* (113)-oriented Al5 Ga2 V3 Zn2 surface in P4/mmm, #123: PET-MAD H2 dissociation TS energy from a machine-learning potential on structures it optimized -0.63 eV, adsorption energy of intact H2 from a machine-learned potential, with geometries optimized by the same potential -0.84 eV, MLIP energy of adjacent coadsorbed H2 fragments (MLIP-relaxed structures) -1.12 eV
* (100)-oriented Ca3 Mg4 Si4 surface in Immm, #71: PET-MAD H2 dissociation TS energy from a machine-learning potential on structures it optimized 0.17 eV, MLIP energy of adjacent coadsorbed H2 fragments (MLIP-relaxed structures) -0.42 eV
* (001)-oriented Sb1 Y1 Zr1 surface in I4/mmm, #139: PET-MAD H2 dissociation TS energy from a machine-learning potential on structures it optimized 0.76 eV, MLIP energy of adjacent coadsorbed H2 fragments (MLIP-relaxed structures) -0.03 eV